{"formula": "MoNbO₄", "sg": "C2/m", "xc": "r2SCAN+D4", "net spin moment [μ_B/atom]": 0.0}
{"formula": "K2PtTe", "sg": "Cmcm", "xc": "DFT-r2SCAN", "V/N [Å³/atom]": 31}
{"formula": "Mn₄Ag₈KCl₂₄", "sg": "C2/m", "xc": "r2SCAN+U+rVV10", "remark": "the magnetic order is undecided", "net spin moment [μ_B/atom]": 0.0}
{"formula": "K2NiF4-type MgRb₂F₄", "sg": "I4/mmm", "xc": "DFT-HSE06", "theoretical E_g^dir [eV]": 8.59, "mass density [g/cm3]": 3.89, "signed distance to the hull of all other phases (positive above) [meV/atom]": -10}